Simulation summary

hydroxyl-covered (-111) face of monoclinic-phase HfO2 with 2.3 singly coordinated and 2.3 bridging OH species per nm², reaction O-H* + MoO2Cl2 → O-MoO2Cl* + HCl at a full inhibitor layer of (dimethylamino)trimethylsilane (bound by SiMe3(NMe2) + H* → SiC3H9* + C2H7N; 3.1 per nm²), supercell area 1.31 nm², p_gas = 10 Pa by transition-state theory on r2SCAN+rVV10 (remark: not checked against measurements; from a constrained structure, not a true saddle; the products lie above the transition state; with estimated vibrations) => log10 of the pre-exponential factor for the reaction from the adsorbed state in s⁻¹ at 400 °C 12.4, decadic logarithm of the rate coefficient in s⁻¹ for reaction out of the adsorbed state at 400 °C 3.7